Computed values

1. bare NiAl (110) substrate, surface Al atom (bonded to 6 Ni and 3 Al, and to Cl and W of the adsorbate; 0.1 Å above the adsorbate-free surface's top heavy atom) beside intact adsorbed WCl6, coverage = 1.08/nm2: r²SCAN+rVV10 (remark: partly dissociated, with a bond stretched by over 18%; may be in another magnetic state; at best metastable, as a reacted form is lower) min. Al-Ni bond distance 2.46 Å, d_max(Al–Ni) 2.57 Å, shortest Al-Al bond distance 2.88 Å, largest bonded Al–Al distance 2.95 Å, d(Al–Cl_ads) 2.34 Å, d(Al–W_ads) 3.05 Å